Calculations on a Ti dopant on a Zr site in monoclinic zirconia (charge +1, spin 1/2, about C1 symmetry, nucleus: Ti with 7 O at 1.86 to 2.29 Å, part of the defect, 2.07 Å from the atom with the most spin) with PBEsol on HSE06 geometries (remark: transition-metal guests' couplings missed their lab check; a lower, rearranged state exists; the orbital term is left out, and may be large) yield an axial ⁴⁷Ti hyperfine coupling b (A∥ = a + 2b) of -0.15 MHz.
Calculations on H at an interstitial site in rutile (titanium dioxide) (charge 0, spin 1/2, about C1 symmetry, nucleus: Ti with 6 O at 1.91 to 2.00 Å, 3.5 Å from the atom with the most spin) with PBEsol on HSE06 geometries (remark: hardly checked against measurements for such a metal; the orbital term is left out, and may be large) yield an axial ⁴⁷Ti hyperfine coupling b (A∥ = a + 2b) of -0.50 MHz.
With PBEsol on HSE06 geometries, we obtain for a Ti dopant on a Hf site in HfZrO4 (HZO) [Pc] (polar orthorhombic phase, Hf and Zr in alternate (001) planes, charge +1, spin 1/2, about C1 symmetry, nucleus: Ti with 7 O at 1.89 to 2.30 Å, part of the defect, 2.14 Å from the atom with the most spin) (remark: transition-metal guests' couplings missed their lab check; a lower, rearranged state exists; the orbital term is left out, and may be large) an axial ⁴⁷Ti hyperfine coupling b (A∥ = a + 2b) of -0.10 MHz.
With HSE06, we obtain for Ti at an interstitial site in beta-silicon nitride (charge 0, spin 1, about Ci symmetry, nucleus: Ti with 6 N at 2.44 to 2.46 Å and 6 Si at 2.71 to 2.81 Å, part of the defect and with the most spin) (remark: transition-metal guests' couplings missed their lab check; this charge is never the stable one; the orbital term is left out, and may be large) an axial ⁴⁷Ti hyperfine coupling b (A∥ = a + 2b) of 3.72 MHz.